First-principles data

According to r²SCAN+rVV10, PdC [P-3] has a mean atomic volume of 12.0 Å^3/atom.
According to DFT-PBEsol, the (100) surface of praseodymium(III) hydride [C2/m] has a surface formation energy of 0.87 J/m².
According to r²SCAN+rVV10, Sn(OH)Br [R-3] has a net magnetic moment μ of 0.00 μ_B/atom.
At the r²SCAN+U level, CoAlCrO4 [Imma] shows a net magnetic moment μ of 0.00 μ_B/atom.